1. cubic ScAl (Pm-3m), vacancy-mediated migration of iron, on Sc's site, paired with a vacancy of Sc: PBEsol on r2SCAN geometries (remark: not checked against measurements; may not be converged with the cell's size) vacancy–solute binding energy, positive for attraction 0.19 eV
2. trigonal Ni2Al3 (P-3m1), vacancy-mediated migration of palladium, on Al's site, paired with a vacancy of Al: RPBE on r2SCAN geometries (remark: not checked against measurements; the host rearranges differently round the pair and the lone vacancy; in the lowest pair an atom of Ni has filled the Al vacancy and left its own site empty) vacancy–solute binding energy, positive for attraction 0.33 eV
3. MoP (P-6m2), Y migration by the vacancy mechanism, on Mo's site, paired with a vacancy of Mo: RPBE on r2SCAN geometries (remark: not checked against measurements; a structure wasn't relaxed in its final electronic state) vacancy–solute binding energy, positive for attraction 0.24 eV
4. hexagonal Ti2AlC (P63/mmc), vacancy-mediated migration of nickel, on Al's site, paired with a vacancy of Al: PBEsol on r2SCAN geometries (remark: not checked against measurements) vacancy–solute binding energy, positive for attraction 0.23 eV
5. hexagonal TaN (P-6m2), vacancy-mediated migration of cadmium, on Ta's site, paired with a vacancy of Ta: PBEsol on r2SCAN geometries (remark: not checked against measurements) vacancy–solute binding energy, positive for attraction 0.72 eV
6. cubic Ni3Si (Pm-3m), vacancy-mediated migration of copper, on Ni's site, paired with a vacancy of Ni: r2SCAN (remark: not checked against measurements) vacancy–solute binding energy, positive for attraction 0.08 eV
7. hexagonal NbB2 (P6/mmm), vacancy-mediated migration of palladium, on Nb's site, paired with a vacancy of Nb: RPBE on r2SCAN geometries (remark: not checked against measurements) vacancy–solute binding energy, positive for attraction 0.13 eV
8. cubic HfC (Fm-3m), vacancy-mediated migration of cobalt, on Hf's site, paired with a vacancy of Hf: r2SCAN (remark: not checked against measurements) vacancy–solute binding energy, positive for attraction 1.60 eV